HSE06 ΔSCF on r²SCAN+rVV10 geometries run on clean In0.5Ga0.5As(110) surface, O atom (bonded to C, and to Ga of the surface) of intact adsorbed HCOOH, adsorption density 0.69 nm⁻² (remark: its lab check passed, but had no case like this; the alloy is an ordered stand-in; less sure, as electrons probably drifted into a level that the hole pulls down) finished: O 1s BE (vs. E_vac of the adsorbate-free surface, one-point calibration to experiment) = 537.86 eV
r²SCAN ΔSCF on r²SCAN+rVV10 geometries run on am-Ta2O5 with a surface OH concentration of 4.7 per nm², surface O atom (bonded to H and Ta, and to Zr of the adsorbate; donating an H bond to O; 1.2 Å below the adsorbate-free surface's top heavy atom) beside the adsorbed product of the step O-H* + Zr(NEtMe)4 → O-Zr(NEtMe)3* + HNEtMe, adsorption density 0.79 nm⁻² (remark: its lab check passed, but had no case like this; one small patch, and a learned potential made the glass; the surface is metastable, as it has a lower form; the product may have lower forms) finished: O 1s BE (vs. E_vac of the adsorbate-free surface, one-point calibration to experiment) = 536.25 eV, oxygen 1s core-electron binding energy shift (ΔCEBE) from the same level in the substrate = 1.02 eV, initial-state part of BE(O 1s) − BE(substrate O 1s) = 0.26 eV, screening component of the substrate-referenced oxygen 1s binding-energy shift = 0.76 eV